## ordered Zr$_{0.5}$Ti$_{0.5}$Ni (space group R$\bar{3}$m, No. 166)
r²SCAN results
ratio of absorption cross-section to particle volume for a small sphere suspended in water at wavelengths of 400 to 700 nm: 13 μm²/μm³
ratio of absorption cross-section to particle volume for a small sphere suspended in water at wavelengths of 700 to 1350 nm: 4.8 μm²/μm³

## PdSe$_2$O$_5$ (space group C2/c, No. 15)
r2SCAN+rVV10 results
closest Se–O contact distance: 1.68 Å
closest Pd–O contact distance: 2.02 Å

## calcium nitride fluoride (space group Fd$\bar{3}$m, No. 227)
r²SCAN results
ratio of bulk modulus to shear modulus: 1.53
longitudinal wave speed c$_L$: 6.82 km s⁻¹
sound velocity v$_T$ (shear mode): 4.03 km s⁻¹
Debye sound velocity v$_D$: 4.46 km s⁻¹
Debye temperature T$_D$: 535 K
minimum lattice thermal conductivity κ$_{min}$: 1.3 W/(m K)

## AcH$_2$F (space group P6$_3$/mmc, No. 194)
r²SCAN results
electron band mass: 1.50 m₀